Computed values

Calculations on Rb2Ba2O3 (R-3m, rhombohedral) with AFQMC on cohesion (against r2SCAN) yield a ΔE_coh (AFQMC − DFT) of -0.06 eV atom⁻¹.

With AFQMC on cohesion (against r2SCAN), we obtain for RbHSeO3 (P-1, triclinic) a ΔE_coh (AFQMC − DFT) of 0.01 eV atom⁻¹.